r2SCAN gives neutral magnesium on the cadmium site (site 1 of 2) in MgCdS2 (P3m1, No. 156) (calculated in a cell of 32 atoms) a calculated max. energy gap near EF of 2.477 eV and a calculated energy separation between the highest filled and lowest empty states of 2.477 eV.